Computed values

When YC (P63/mmc) is calculated with RPA@r2SCAN, the energy relative to the Cmcm phase is 184.4 meV atom⁻¹.
We ran DFT (LDA) on InTe2 (Pa-3) (remark: doubtful: it includes the strain energy of another functional's geometry) and found that its energy relative to the Cmcm phase is 113.9 meV atom⁻¹.
We ran DFT-HSE06 on CaZn (Pm-3m) (remark: doubtful: it includes the strain energy of another functional's geometry) and found that its energy relative to the Cmcm phase is 15.44 meV atom⁻¹.
When ScSi2 (I4/mmm) is calculated with sX-LDA (remark: doubtful: it includes the strain energy of another functional's geometry), the energy relative to the Cmcm phase is 272.3 meV atom⁻¹.
When BrI (Cmcm) (input geometry: Cmc2_1, No. 36) is calculated with PET-OMAD-S (machine-learned potential) (remark: doubtful: it includes the strain energy of another functional's geometry), the energy relative to the Cmcm phase is 0.10 meV atom⁻¹.
When Cs3H2F (I4/mmm) is calculated with PBEsol+D3, the energy relative to the Cmcm phase is 0.62 meV atom⁻¹ and the reciprocal of the direction-averaged inverse hole effective mass is 0.760 mₑ.